Calculated properties

| Compound | Space group | Functional | Result | experiment |
|---|---|---|---|---|
| GePN3 | Cc, #9 | r2SCAN meta-GGA | density ρ 4.03 g/cc; energy relative to the most stable decomposition products 28 meV per atom; atomization energy per atom 4.60 eV/atom | - |
| Mn5FeCo6 | Cmmm | r2SCAN meta-GGA | density ρ 8.26 g/cc; energy relative to the most stable decomposition products 60 meV per atom; atomization energy per atom 4.24 eV/atom; N(E_F) 0.71 per eV per atom | - |
| YCo3Ni2 | P6/mmm, #191 | r2SCAN meta-GGA | density ρ 7.78 g/cc; energy relative to the most stable decomposition products 49 meV per atom; atomization energy per atom 4.75 eV/atom; N(E_F) 0.90 per eV per atom | - |
| Ta2Al4C5 | R-3m, #166 | r2SCAN meta-GGA | density ρ 7.13 g/cc; energy relative to the most stable decomposition products 44 meV per atom; atomization energy per atom 6.56 eV/atom; N(E_F) 0.13 per eV per atom | - |
| VCoIr | P21/m, #11 | r2SCAN meta-GGA | density ρ 13.05 g/cc; energy relative to the most stable decomposition products 130 meV per atom; atomization energy per atom 5.78 eV/atom; N(E_F) 0.86 per eV per atom | - |
| half-Heusler NbCoSb | - | r2SCAN meta-GGA | density ρ 8.64 g/cc; energy relative to the most stable decomposition products 159 meV per atom; atomization energy per atom 4.76 eV/atom; N(E_F) 1.14 per eV per atom | density = 8.866 g/cm³ (half-Heusler, polycrystal, from lattice constant, hot pressed at 1100 C, X-ray density) |
| Bi4InTe7 | P-3m1, #164 | r2SCAN+rVV10 | density ρ 7.47 g/cc; energy relative to the most stable decomposition products 21 meV per atom; atomization energy per atom 2.78 eV/atom; N(E_F) 0.334 per eV per atom | - |
| BaPbO2 | C2/c, #15 | r2SCAN meta-GGA | density ρ 7.81 g/cc; energy relative to the most stable decomposition products 59 meV per atom; atomization energy per atom 4.67 eV/atom | - |